First-principles data

At the WC level, Sr2HgO2Br2 in C2/m (remark: without LO-TO splitting) shows a maximum zone-center phonon frequency (no LO-TO splitting) of 576 cm^-1.

According to PBEsol, Lu2O3 in Pnma has a low-frequency dielectric constant of 24.5. Measurements on Lu2O3 (cubic, Ia-3) find a static permittivity of 12.5 (bulk value).

At the r2SCAN level, La2Ni3Si in P-6m2 shows a formation energy per atom of -0.49 eV/atom.

At the PET-OMAD-S (machine-learned potential) level, BAl3AsSb3 in R3m shows a c44 of 29.93 GPa, a Poisson's ratio (Hill) of 0.275, a Vickers hardness predicted by an empirical model of 4.910 GPa, a speed of sound (longitudinal, polycrystalline) of 4.835 km/s, an aggregate shear-wave velocity VS of 2.692 km/s and an elastic Debye temperature θD of 306.8 K.